DFT results

With HSE06 ΔSCF on r2SCAN geometries, we obtain for a pair made of titanium incorporated on the hafnium sublattice and barium incorporated on the hafnium sublattice in monoclinic hafnia (P2_1/c, monoclinic) (charge -2, atom: Ba with 8 O at 2.38 to 3.26 Å, part of the defect) (remark: such values missed their lab check, which had only other elements) a Ba 3d binding energy minus that of barium substituting for hafnium in charge state -2 of 0.40 eV.

Calculations on an antiparallel ZnBr2/HfSe2 heterobilayer (CdI2-type ZnBr2 on top) in AbC BaC stacking (sites lettered from the bottom, anions in capitals, strained to a common lattice) with HSE06-D3(BJ) on r2SCAN+rVV10 geometries (remark: not checked against measurements; sensitive to the layer spacing, which this method didn't relax) yield an energy referenced to the AbC AcB stacking order of 10.72 meV per unit cell.

Calculations on a pair made of a silicon self-interstitial and bismuth at a substitutional site in Si (silicon) (in its lowest form at each charge) with DD-r2SCAN yield a trap level Et − Ev (+1/0) of 0.59 eV, a d(ET − EV)/dp, +1/0 level of 8 meV/GPa and a pressure coefficient of the (+1/0) transition level relative to the conduction band, as depth below the CBM of -25 meV/GPa.

With HSE06, we obtain for an O atom (bonded to 2 Si at 1.64 Å with an angle of 122°; 6.2 Å from the defect's centre; 3.8 Å into the amorphous SiO2 from the interface) at interstitial H (charge +1; 0.1 Å into the amorphous SiO2 from the interface) in a stack of (11-20) 4H-SiC with a nitrided SiO2 dielectric (remark: one small model of the interface) an IAO-derived net atomic charge q(O) in the ground state of -0.91 e.

Calculations on H migration at Cu(100) (toward the bulk) (the most weakly bound atom of an adsorbed layer of 10.2 H atoms/nm² (6 per cell), with the others left on the surface, from its most stable site on the surface to that up to 2.15 Å deep) with RPBE on rescaled rev-vdW-DF2 geometries (remark: not checked against measurements; metastable, as a structure with another adatom moved lies lower; a lower minimum on the outer side makes the barrier from there higher; the saddle leads to a state with another adatom moved) yield an overall activation energy (no ZPE) of 0.17 eV.

Calculations on the reaction CCN* → CN* + C* on Ni/Si-terminated NiSi(111) with r2SCAN+rVV10//rev-vdW-DF2 (remark: not checked against measurements; the surface itself rearranges) yield a ΔE_rxn (species adsorbed separately) of 0.54 eV.

With detailed balance with unit sticking on r2SCAN+rVV10//rev-vdW-DF2, we obtain for F_ad on the Hf/N-terminated (100) facet of HfN (remark: the same calculation in rev-vdW-DF2 missed its lab check on binding energies) a log10 k_des (s⁻¹) at 200 °C of -53.1, a log10 k_des (s⁻¹) at 300 °C of -41.3 and a log10 k_des (s⁻¹) at 400 °C of -33.1.

Calculations on the reaction SiH3CH3* → CH3* + SiH3* on Si-terminated tetragonal MoSi2(112) precovered with 8.1 Cl per nm² (1.24 nm² cell) with r2SCAN+rVV10//rev-vdW-DF2 (remark: not checked against measurements; the surface itself rearranges; the layer rearranges into a higher form than its reference, and a lower one may exist; the layer has a lower arrangement that the search missed; may include a further rebuilding of the surface) yield a ΔE_rxn (species adsorbed separately) of 1.10 eV.